| compound | space group | functional | reflectance (450 nm) [%] | reflectance (550 nm) [%] | reflectance (633 nm) [%] | reflectance (650 nm) [%] |
|---|---|---|---|---|---|---|
| Ca8Au3As2 | Cmmm, #65 | DFT-r2SCAN | 26 | 26 | 38 | 42 |
| Y6Sn2TeSe3 | C2/m, #12 | r2SCAN+rVV10 | 35 | 36 | 36 | 36 |